Calculated properties

MoZrSc2O8 (Cmmm, no. 65), (1 1 2) slab, terminated by O over 3 O
functional: r²SCAN
scalar surface stress ½ Tr f (positive if tensile): -0.1 N/m

MnP-type FeP, (0 0 1) slab, terminated by P over Fe
functional: r²SCAN
scalar surface stress ½ Tr f (positive if tensile): -0.3 N/m

Bi2Mn2Ca (P21/m, no. 11), (1 0 0) slab, terminated by Ca over 2 Bi
functional: r²SCAN
scalar surface stress ½ Tr f (positive if tensile): 0.2 N/m

Bi2PdO4 (P4/ncc), (110) surface, ending in half a plane of Bi over 2 O
functional: r²SCAN
scalar surface stress ½ Tr f (positive if tensile): 0.1 N/m